Calculated properties

BKLi₂O₃ in Pnma, (010) facet, terminated by Li over O by r²SCAN → surface energy γ 0.47 J m⁻²
C₃₀H₂₈Co₂N₆O₁₀ in P1̄, (100) facet, terminated by H (out of CH₂) over HO (out of C₂H₃O), O, H (out of CoHO), CoO (out of CoHO), CH, H, CHNO, CN, CH, C₂H₂ (out of C₂H₃O), C, C, CHNO, CH₂, CH (out of CH₂) and 2 C by r2SCAN+rVV10 → surface energy γ 0.34 J m⁻²
monoclinic MnSb2S4 in C2/m, (10-2) surface, ending in Sb over S, S, S and S by r2SCAN+rVV10 → surface energy γ 0.37 J m⁻²
grattarolaite (Fe3O3(PO4)) in R3m, (11-20) surface, ending in half a plane of FeO over half a plane of FeO and O by r2SCAN+U → surface energy γ 1.11 J m⁻²
B₄CrY in Pbam, (100) facet, terminated by B (out of YCrB₂) over B, YCrB (out of YCrB₂) and B by r²SCAN → surface energy γ 3.09 J m⁻²
O₂V(M1), (111̄) facet, terminated by O over V₂O₂ by r²SCAN → surface energy γ 0.31 J m⁻²
clathrate-I Au₃Ba₄Si₂₀, (110) facet, terminated by half a plane of BaAu over Si by r²SCAN → surface energy γ 0.92 J m⁻²
Ba2Sn3O8 in C2/m, (100) surface, ending in Ba over O by r²SCAN → surface energy γ 0.64 J m⁻²
MnS₆Te₂ in C2/m, (201̄) facet, terminated by 2 S over S by r2SCAN+rVV10 → surface energy γ 0.15 J m⁻²
AgCaO₄P in Cmcm, (010) facet, terminated by half a plane of O over Ag by r²SCAN → surface energy γ 0.77 J m⁻²
Cu₂MoO₅ in C2/m, (101̄) facet, terminated by O over O by r²SCAN → surface energy γ 0.27 J m⁻²
Mg4Ag3 in I4/mmm, (101) surface, ending in half a plane of Ag over Ag and Mg by r²SCAN → surface energy γ 1.07 J m⁻²
α-HIO₃, (100) facet, terminated by O over H, I and O by r2SCAN+rVV10 → surface energy γ 0.41 J m⁻²
B₂Co₃Tm in P6/mmm, (112̄0) facet, terminated by half a plane of Co over TmCoB₂ by r²SCAN → surface energy γ 2.81 J m⁻²
AgBaLaS₃ in Cmcm, (011) facet, terminated by Ag over S by r2SCAN+rVV10 → surface energy γ 0.65 J m⁻²
Ir₃Sc₄Zn in R3̄m, (0001) facet, terminated by half a plane of Zn over Sc by r²SCAN → surface energy γ 1.52 J m⁻²